Computed values

[PBEsol] B interstitial at the Σ3 (112)[11̄0] symmetric tilt grain boundary in CsCl-type RuAl, 0.87 nm² per solute atom (remark: not checked against measurements): ground-state-site segregation energy from an interstitial site in bulk RuAl (negative if energetically favourable) = -1.36 eV
[r2SCAN] interstitial O at the metastable form of the coincidence interface of RuAl(110) with O-terminated α-quartz SiO2(0001), most stable interstitial configuration, interfacial area of 1.26 nm² per solute, 10:6 surface-cell matching, rotated 0°, strains of 1.1% and -1% applied to SiO₂ (remark: not checked against measurements; an idealized interface, with no sites tried inside the SiO2; the partner has distorted; the clean interface may be only metastable; may not be fully relaxed; the host has moments that may be an artifact; the interface was relaxed in a higher electronic state): solute segregation energy from a bulk interstitial position in RuAl (negative for binding) = -2.76 eV